{"formula": "BaCu₂O₂(100) grown on AlGaN₂(100) [wurtzite (11-20)]", "xc": "r2SCAN+rVV10 with HSE06 band edges", "valence band offset (BaCu₂O₂ relative to AlGaN₂) [eV]": -0.0336, "conduction band offset (BaCu₂O₂ relative to AlGaN₂) [eV]": -1.84}
{"formula": "P4/nmm ThOTe(001) on P-3m1 SrMg2Sb2(0001)", "xc": "r2SCAN+rVV10 with HSE06 band edges", "valence band offset (ThOTe relative to SrMg₂Sb₂) [eV]": -0.841, "conduction band offset (ThOTe relative to SrMg₂Sb₂) [eV]": -1.59}
{"formula": "RbHoO₂(101̄4) grown on TlF(001), coincidence cell 2", "xc": "r2SCAN+rVV10 with HSE06 band edges", "remark": "4f levels left out", "valence band offset (RbHoO₂ relative to TlF) [eV]": 1.09, "conduction band offset (RbHoO₂ relative to TlF) [eV]": 2.66}
{"formula": "SnTe(111) grown on BaSi₂O₅(100)", "xc": "r2SCAN+rVV10 with HSE06 band edges", "valence band offset (SnTe relative to BaSi₂O₅) [eV]": 4.17, "conduction band offset (SnTe relative to BaSi₂O₅) [eV]": -2.26}